Computed values

crystal, space group, case, method, remark, result
CsCl-type iron monosilicide, -, "antimony at the silicon position (SbSi), site fraction 1/16", AM05, doubtful: it includes the strain energy of another functional's geometry, substitution energy 3.74 eV
BaIrRhB2 (barium iridium rhodium boride), "I-4m2, #119", "(100)-oriented surface, 3.9-Å-thick slab", DFT (r2SCAN), -, work function 4.34 eV
intermetallic MgZr4Cu, "P4/mmm, #123", "(101)-oriented surface, 12.1-Å-thick slab", EAM (force field), -, surface energy 1.74 J/m²
MgSbSe2I, C2/m, "(100) surface, 6.6 Å film", HSEsol, -, calculated band gap 1.50 eV
Hf3Zr2C2N3, C2/m, "Bi substituting for Hf (next to 3 C and 3 N), 1 in 9", hybrid DFT (HSE06), -, density of states within about 0.4 eV of the Fermi level 0.191 states/eV per atom
Hf2TiIrO8 (hafnium titanium iridium oxide), "Cmm2, #35", -, HISS, -, largest spin moment on one atom 0.633 μB
CaLa2CSn, "P4/mmm, #123", "neutral nitrogen in an interstitial position (N_i), 30-atom cell, μi = μi(pure element)", DFT (PBEsol), -, formation energy -0.60 eV
ZnAlNO, "Pca21, #29", "(100)-oriented surface, 13.7-Å-thick slab", DFT (PBEsol), -, ionization potential 5.63 eV
cubic perovskite caesium manganese chloride, -, "neutral hydrogen in an interstitial position (H_i), 30-atom cell, μi = μi(pure element)", WC, doubtful: it includes the strain energy of another functional's geometry, formation energy 1.41 eV
intermetallic NiAuAgIn2, "P3m1, #156", "(11-20)-oriented surface, 4.4-Å-thick slab", hybrid DFT (HSE06), -, work function 4.33 eV
FeAlF6, P-31c, "neutral Fe-on-Al antisite, 48-atom cell", r2SCAN+rVV10, -, net spin moment of the cell 35 μB; largest spin moment on one atom 4.209 μB
ε-tungsten hemicarbide, -, "cadmium at the tungsten position (CdW), site fraction 1/18", r2SCAN+SOC, -, density of states within about 0.4 eV of the Fermi level 0.459 states/eV per atom
Pd2NiTe6 (palladium nickel telluride), "P-31m, #162", "neutral vacancy on the palladium sublattice (VPd), 27-atom cell, μi = μi(pure element)", DFT (r2SCAN), -, formation energy 1.65 eV
Ba3Hf2InO9 (barium hafnium indium oxide), "P-3m1, #164", "strontium at the barium position (SrBa) (site 1 of 2), site fraction 1/6", DFT (r2SCAN), -, substitution energy 0.25 eV
intermetallic TiCo, "Pnma, #62", "(100)-oriented surface, 5.2-Å-thick slab", optB88-vdW, -, density of states within about 0.2 eV of the Fermi level 0.850 states/eV per atom
RhCo2Pt, -, "(100) film, about 7 Å thick, with Al for the outermost Co", DFT (r2SCAN), -, density of states within about 0.2 eV of the Fermi level 0.732 states/eV per atom; spin polarisation near the Fermi level -37.29 %; largest spin moment on one atom 1.980 μB
intermetallic Mg4Pt2PdAu, "R-3m, #166", "neutral vacancy on the gold sublattice (VAu), 32-atom cell, μi = μi(pure element)", DFT (r2SCAN), -, formation energy 0.90 eV
Sn3S2Se4, -, sheet, LAK, -, ionization potential 6.41 eV
LaInOSe2, Aem2, "(110) surface, 7.9 Å film", DFT (PBEsol), -, electron affinity 4.00 eV
AlB2-type manganese diboride, -, "zinc at the manganese position (ZnMn), site fraction 1/8", DFT (r2SCAN), -, substitution energy 2.93 eV
HfVS2Se2, "Cm, #8", "neutral vacancy on the selenium sublattice (v_Se) (next to 1 Hf and 2 V), 36 atoms/cell", PBEsol+DMFT, -, largest lasting moment of a d shell in the paramagnet 1.536 μB; largest instantaneous moment of a d shell 2.190 μB
InGa2As3 (indium gallium arsenide), "P1, #1", "lead at the indium position (PbIn), site fraction 1/6", DFT-LDA, doubtful: it includes the strain energy of another functional's geometry, substitution energy 1.16 eV
KRuPb2O6 (potassium ruthenium lead oxide), "P21/c, #14", "(010)-oriented surface, 9.4-Å-thick slab", HSEsol, -, net magnetic moment 0.17 μB per atom
CaPd12, P6/mmm, "Ni substituting for Pd (10-fold site), 1 in 36", DFT (r2SCAN), -, lattice constant a 5.223 Å; lattice constant c 8.999 Å; mean distance from the doped site to its 10 nearest neighbours 2.628 Å; change in volume per atom -0.635 %